First-principles data

Y3C (Immm) by r2SCAN+rVV10 => plasma frequency 2.04 eV, rms Fermi velocity 2.51 ×10⁵ m/s, resistivity times mean free path 32.3 ×10⁻¹⁶ Ω m², lowest plasma frequency 1.35 eV, highest plasma frequency 2.67 eV, resistivity times mean free path along best axis 21.0 ×10⁻¹⁶ Ω m²
monoclinic Ag<sub>2</sub>BiSbTe<sub>4</sub> (P2/m, No. 10) by r2SCAN+rVV10 => plasma frequency 1.59 eV, rms Fermi velocity 4.37 ×10⁵ m/s, resistivity times mean free path 90.8 ×10⁻¹⁶ Ω m², lowest plasma frequency 1.52 eV, highest plasma frequency 1.70 eV, resistivity times mean free path along best axis 81.2 ×10⁻¹⁶ Ω m²
cubic NiCuZnAl (F-43m, No. 216) by r²SCAN => plasma frequency 8.06 eV, rms Fermi velocity 9.77 ×10⁵ m/s, resistivity times mean free path 7.44 ×10⁻¹⁶ Ω m²
tetragonal YRhPt<sub>2</sub> (P4/mmm, No. 123) by r²SCAN => plasma frequency 5.51 eV, rms Fermi velocity 4.56 ×10⁵ m/s, resistivity times mean free path 8.05 ×10⁻¹⁶ Ω m², lowest plasma frequency 5.40 eV, highest plasma frequency 5.56 eV, resistivity times mean free path along best axis 7.85 ×10⁻¹⁶ Ω m²
cubic HfPtZn<sub>2</sub> (F-43m, No. 216) by r²SCAN => plasma frequency 3.61 eV, rms Fermi velocity 4.47 ×10⁵ m/s, resistivity times mean free path 18.5 ×10⁻¹⁶ Ω m²
A15 V3Ir (Pm-3n) by r²SCAN => plasma frequency 3.93 eV, rms Fermi velocity 4.35 ×10⁵ m/s, resistivity times mean free path 14.1 ×10⁻¹⁶ Ω m²
orthorhombic TiRhCu (Pnma, No. 62) by r²SCAN => plasma frequency 3.11 eV, rms Fermi velocity 2.95 ×10⁵ m/s, resistivity times mean free path 16.6 ×10⁻¹⁶ Ω m², lowest plasma frequency 2.87 eV, highest plasma frequency 3.25 eV, resistivity times mean free path along best axis 15.2 ×10⁻¹⁶ Ω m²
hexagonal Ir<sub>3</sub>Zn<sub>4</sub> (P6<sub>3</sub>/m, No. 176) by r²SCAN => plasma frequency 3.50 eV, rms Fermi velocity 3.80 ×10⁵ m/s, resistivity times mean free path 17.3 ×10⁻¹⁶ Ω m², lowest plasma frequency 3.13 eV, highest plasma frequency 4.13 eV, resistivity times mean free path along best axis 13.1 ×10⁻¹⁶ Ω m²
rhombohedral ScHf<sub>2</sub>Zr (R3m, No. 160) by r²SCAN => plasma frequency 3.61 eV, rms Fermi velocity 2.93 ×10⁵ m/s, resistivity times mean free path 11.9 ×10⁻¹⁶ Ω m², lowest plasma frequency 2.94 eV, highest plasma frequency 3.91 eV, resistivity times mean free path along best axis 10.3 ×10⁻¹⁶ Ω m²
orthorhombic TiPd<sub>2</sub>Zn (Pmmn, No. 59) by r²SCAN => plasma frequency 3.66 eV, rms Fermi velocity 3.68 ×10⁵ m/s, resistivity times mean free path 14.7 ×10⁻¹⁶ Ω m², lowest plasma frequency 3.24 eV, highest plasma frequency 3.95 eV, resistivity times mean free path along best axis 12.9 ×10⁻¹⁶ Ω m²
Pd2Pt5P2 (P-1) by r²SCAN => plasma frequency 4.27 eV, rms Fermi velocity 4.75 ×10⁵ m/s, resistivity times mean free path 13.5 ×10⁻¹⁶ Ω m², lowest plasma frequency 3.81 eV, highest plasma frequency 4.93 eV, resistivity times mean free path along best axis 10.8 ×10⁻¹⁶ Ω m²
monoclinic Ag<sub>2</sub>Au<sub>8</sub>Ga (C2/m, No. 12) by r²SCAN => plasma frequency 6.52 eV, rms Fermi velocity 10.2 ×10⁵ m/s, resistivity times mean free path 12.4 ×10⁻¹⁶ Ω m², lowest plasma frequency 6.23 eV, highest plasma frequency 6.81 eV, resistivity times mean free path along best axis 11.6 ×10⁻¹⁶ Ω m²
orthorhombic Ba<sub>2</sub>CuGe<sub>2</sub>Si (Fmmm, No. 69) by r²SCAN => plasma frequency 1.10 eV, rms Fermi velocity 2.84 ×10⁵ m/s, resistivity times mean free path 121 ×10⁻¹⁶ Ω m², lowest plasma frequency 0.98 eV, highest plasma frequency 1.26 eV, resistivity times mean free path along best axis 100 ×10⁻¹⁶ Ω m²
trigonal Li<sub>3</sub>AmP<sub>2</sub> (P-3m1, No. 164) by r²SCAN => plasma frequency 2.52 eV, rms Fermi velocity 2.81 ×10⁵ m/s, resistivity times mean free path 22.7 ×10⁻¹⁶ Ω m², lowest plasma frequency 0.99 eV, highest plasma frequency 3.00 eV, resistivity times mean free path along best axis 16.4 ×10⁻¹⁶ Ω m²
CaIr2GeSi (I4mm) by r²SCAN => plasma frequency 4.40 eV, rms Fermi velocity 7.17 ×10⁵ m/s, resistivity times mean free path 18.4 ×10⁻¹⁶ Ω m², lowest plasma frequency 4.02 eV, highest plasma frequency 5.08 eV, resistivity times mean free path along best axis 14.6 ×10⁻¹⁶ Ω m²
hexagonal U<sub>2</sub>Co<sub>3</sub>Al (P6<sub>3</sub>/mmc, No. 194) by r²SCAN => plasma frequency 2.47 eV, rms Fermi velocity 1.87 ×10⁵ m/s, resistivity times mean free path 17.3 ×10⁻¹⁶ Ω m², lowest plasma frequency 1.58 eV, highest plasma frequency 3.66 eV, resistivity times mean free path along best axis 9.04 ×10⁻¹⁶ Ω m²